DFT results

Compound & Case & Theory & Remark & Barrier of the easiest single hop [eV] \\
\hline
interstitial Rh in amorphous Ru$_{72}$B$_{28}$ & relaxed from the largest voids, site-averaged & r2SCAN & this method missed its lab check; a learned potential made the glass; other atoms move most in some hops; single hops understate the barrier to diffusion & 1.51 \\